First-principles data

1. Fe5NiIr5Ga (space group P1, No. 1): PET-OMat-S (machine-learned potential) (remark: not the ground state) average volume per atom 12.5 Å³ per atom
2. SnGeBi4Se8 (space group Cm, No. 8): LDA average volume per atom 26.3 Å³ per atom
3. BeHfSi (space group P63/mmc, No. 194): PET-MAD-S 1.6 (machine-learned potential) average volume per atom 13.9 Å³ per atom
4. HfZr3Co4Ni4In4 (space group P-43m, No. 215): BEEF-vdW (remark: doubtful) average volume per atom 15.8 Å³ per atom